Computed values

hybrid DFT (HSE06) gives Zn on In's site in bixbyite In2O3 in Ia-3 (charge 0, spin 1/2, on the In site with 6 O at a mean 2.19 Å, about C2 symmetry, nucleus: In with 6 O at 2.17 to 2.22 Å, 4.69 Å from the atom with the most spin, mean of 2 alike) (remark: a lower, rearranged state exists; the isotropic part lacks core polarization) a smallest-magnitude principal value of the ¹¹⁵In hyperfine tensor of -10.3 MHz, a principal ¹¹⁵In hyperfine coupling constant of intermediate magnitude of -11.0 MHz and a ¹¹⁵In hyperfine A-tensor eigenvalue with the largest absolute value of -11.1 MHz.
hybrid DFT (HSE06) gives the nitrogen–vacancy complex (N(O)–V(O)) in Ga1 In1 O4 Zn1 in P2/m (Ga and Zn ordered in rows, charge 0, spin 1/2, on the O site with 2 Ga and 2 Zn at a mean 1.99 Å and the O site with 2 Ga and 2 Zn at a mean 2.03 Å, about C1 symmetry, nucleus: In with 6 O at 2.15 to 2.23 Å, 3.64 Å from the atom with the most spin) (remark: this charge is never the stable one; the isotropic part lacks core polarization) a smallest-magnitude principal value of the ¹¹⁵In hyperfine tensor of 76.9 MHz, a principal ¹¹⁵In hyperfine coupling constant of intermediate magnitude of 77.3 MHz and a ¹¹⁵In hyperfine A-tensor eigenvalue with the largest absolute value of 83.5 MHz.